Calculated properties

Within HSE06, GeSi2C3 (Cm) (+2% biaxial strain in the (001) plane) is found to have a theoretical energy gap of 1.33 eV.